{"formula": "magnesium mercury oxide (Mg₇HgO₈)", "sg": "Pmmm", "xc": "PET-MAD-S 1.6 (machine-learned potential)", "volume [Å³/atom]": 10.1}